Simulation summary

1. monoclinic CrNb2S6 (C2/m): r2SCAN+rVV10 principal EFG component Vzz at the Cr site -2.80 ×10²¹ V/m², EFG asymmetry parameter η at the Cr site 0.86, unsigned quadrupole coupling constant (QCC) of Cr 10.2 MHz, highest pure quadrupole resonance frequency of chromium 5.67 MHz, principal EFG component Vzz at the Nb site -6.11 ×10²¹ V/m², EFG asymmetry parameter η at the Nb site 0.23
2. CuZn3InS5 (P1): GW (G₀W₀@r2SCAN) QP weight at the VBM 0.71, quasiparticle renormalization factor Z at the CBM 0.79